First-principles data

We ran r²SCAN+rVV10 on niobium oxytrifluoride (Cmcm, No. 63) and found that its electron mass parallel to the c-axis is 0.35 m_e and its effective mass of electrons along the crystallographic b axis is 0.61 m_e.